Computed values

At the r2SCAN level, Cu3AsSe2S2 in Pmn2_1, orthorhombic (temperature: 300) shows a share of the heat-carrying phonons' scattering that is by four-phonon collisions in r2SCAN at 300 K of 10.5 % and a free path beyond which half of the heat is carried at 300 K by the Boltzmann equation in r2SCAN of 129.0 nm.